{"formula": "[TiO(C₆H₅O₃)(OH)₃]²⁻ in aqueous solution", "case": "octahedral, singlet, ligand bound by 1 carbonyl O and 1 phenolic O; ligand, in any protonation state: maltolate", "xc": "B3LYP-D4/C-PCM with 12 explicit outer waters", "mean bond length from Ti to the ligand's phenolic O [Å]": 2.051, "mean bond length from Ti to the ligand's carbonyl O [Å]": 2.641, "mean bond length from Ti to oxo [Å]": 1.697, "mean bond length from Ti to hydroxide [Å]": 1.985, "number of hydrogen bonds donated to the outer waters": 1, "number of hydrogen bonds accepted from the outer waters": 9}